DFT results

Crystal & Case & Functional & Remark & Minimum H-W distance between adsorbate H and surface W [Å] \\
\hline
SiH$_{3}$(NiPr$_{2}$) on W(110) bearing a (2×1) half layer of O at threefold sites & molecular adsorption, coverage 0.88 nm⁻² & vdW-DF2 & at best metastable, as a reacted form is lower in r2SCAN+rVV10 & 2.05 \\